First-principles data

CdZnSi2As4 in I-4, +2% biaxial strain in the (100) plane by DFT (PBEsol) → lowest optical phonon at the zone centre (negative if imaginary) 58.29 cm⁻¹